{"formula": "CoPt2Cu2", "sg": "R-3m", "xc": "MACE-MPA-0 (machine-learned potential)", "E_form [eV/atom]": -0.08}